WC run on PtS6Se2Sn3 (space group R-3m) (remark: doubtful: it includes the strain energy of another functional's geometry) finished: energy of mixing from Sn3PtS8 and Sn3PtSe8 in the R-3m structure = 1.922 meV/atom